Simulation summary

With DFT-PBEsol, we obtain for the band of the bend of OH bonded to Si (mixed with the Si-O stretch of OH bonded to Si; the higher in wavenumber of 2 such; one mode per cell) at the reacting site after the step O-H* + HfCl4 → O-HfCl3* + HCl on hydroxylated α-cristobalite SiO2(101) (single silanols, 4.9 OH/nm²) (cell covering 1.6 square nanometres) (remark: not checked against measurements; the product may have lower forms; rough, from few k-points) a per-cell infrared absorption intensity summed over x and y in the surface plane of 93 km/mol.
With DFT-PBEsol, we obtain for the band of the umbrella of CH3 bonded to Ga (2 modes per cell) at the reacting site after the step GaMe3 → GaMe2* + Me* on bare iridium (111) substrate (cell covering 1.0 square nanometres) (remark: not checked against measurements; the product may have lower forms) an absolute IR intensity A per cell (E-field perpendicular to the surface) of 4.7 km/mol.
Calculations on the band of the Si-H stretch of SiH bonded to three Si (the higher in wavenumber of 2 such; one mode per cell) at the reacting site after the step Si-H* + SiMe3(NMe2) → Si-SiMe3* + HNMe2 on Si(110), with one H on each top Si atom (1.3 nm² cell) with r2SCAN+rVV10 (remark: not checked against measurements; the product may have lower forms) yield an absolute IR intensity A per cell (E-field perpendicular to the surface) of 2.4 km/mol.
With DFT-PBEsol, we obtain for the band of the twist of NH2 bonded to Hf and Si (mixed with the wag of NH2 bonded to Hf and Si; the higher in wavenumber of 2 such; one mode per cell) at the reacting site after the step N-HfCl(NH2)2* + NH3 → N-Hf(NH2)3* + HCl (earlier: HfCl4 binds at N-H and loses Cl as HCl, then NH3 replaces the grafted group's Cl with NH2, releasing HCl (twice)) on β-Si3N4(0001) with surface densities of 6.0 nm⁻² for NH2 and 6.0 nm⁻² for NH (cell covering 1.5 square nanometres) (remark: not checked against measurements; the product may have lower forms) an absolute IR intensity A per cell (E-field perpendicular to the surface) of 21 km/mol.
With DFT-PBEsol, we obtain for the band of the antisymmetric C-H stretch of CH3 bonded to C (the higher in wavenumber of 2 such; one mode per cell) at the reacting site after the step ZnEt2 → ZnEt* + Et* on O/Ru(0001) at θ = 1/4 ML, hcp hollow sites, (2×2) (cell covering 1.0 square nanometres) (remark: not checked against measurements; the product may have lower forms) an absolute IR intensity A per cell (E-field perpendicular to the surface) of 0.0 km/mol.
Calculations on the band of the bend of OH bonded to Ga (mixed with the rock of CH3 bonded to Si; one mode per cell) at the reacting site after the step O-H* + SiMe3(NMe2) → O-SiMe3* + HNMe2 on amorphous InGaZnO4 slab bearing 6.9 OH per square nanometer of surface (cell covering 1.2 square nanometres) with rev-vdW-DF2 (remark: not checked against measurements; one small patch, and a learned potential made the glass; the product may have lower forms) yield an absolute IR intensity A per cell (E-field perpendicular to the surface) of 7.5 km/mol.
With r2SCAN+rVV10, we obtain for the band of the antisymmetric Mo-O stretch of O bonded to Hf and Mo (the higher in wavenumber of 2 such; 2 modes per cell) at the reacting site after the step O-H* + O-MoO2Cl* → (O)2MoO2* + HCl (earlier: MoO2Cl2 binds at O-H and loses Cl as HCl) on hydroxylated (-111) surface of monoclinic HfO2 with 2.3 terminal OH/nm² and 2.3 bridging OH/nm² (cell covering 1.3 square nanometres) (remark: not checked against measurements; other bonds also changed, which the equation doesn't show; the product may have lower forms) an absolute IR intensity A per cell (E-field perpendicular to the surface) of 4.6 km/mol.
With DFT-PBEsol, we obtain for the band of the Ge-O stretch of OH bonded to Ge (2 modes per cell) at the reacting site after the step O-H* + MoO2Cl2 → O-MoO2Cl* + HCl on Ge(100)-(2×1), with one OH and one H on each dimer, and every OH on the same side of the row (1.3 nm² cell) (remark: not checked against measurements; the product may have lower forms) an absolute IR intensity A per cell (E-field perpendicular to the surface) of 27 km/mol.